At the r2SCAN level, pyrochlore Lu$_{2}$Ti$_{2}$O$_{7}$ ([001] axis strained by +1%, remaining dimensions unchanged) shows a strain energy per atom of 1.333 meV per atom and an applied uniaxial stress (σ > 0 for tension) of 3.734 GPa.